First-principles data

DFT-PBE predicts that Mo2VN3 [Pmn21] has an atomic volume of 9.7 Å³/atom.
DFT-PBE gives the manganese iridium phosphide Mn3IrP [P-4m2, no. 115] an atomic volume of 16.0 Å³/atom.
DFT-PBE gives Ba2GaTaO6 [P4/mmm] an atomic volume of 13.7 Å³/atom.
PBE+D3(BJ) predicts that tungsten trisulphide (WS3) [P-42_1m, no. 113] has an atomic volume of 30.0 Å³/atom.
PET-MAD-S 1.6 (machine-learned potential) predicts that the cesium thallium chloride Cs3Tl2Cl5 [P4/mmm, no. 123] has an atomic volume of 32.4 Å³/atom.
DFT-PBEsol gives ZnCdSeTe [P3m1, no. 156] an atomic volume of 28.1 Å³/atom.
PET-OMat-S+D3(BJ) (machine-learned potential) predicts that LaLiSb2O7 [I-4m2, no. 119] has an atomic volume of 13.7 Å³/atom.
DFT-r2SCAN predicts that TaWC2 [Pmm2] has an atomic volume of 11.0 Å³/atom.